Computed values

* C28H28CoN2O12 (P-1, #2): r²SCAN+rVV10 shifted to the HSE06 gap refractive index at long wavelengths 1.77, electronic permittivity 3.13, refractive index at 589 nm 1.81, birefringence at long wavelengths 0.351, birefringence at 589 nm 0.400, Abbe number 25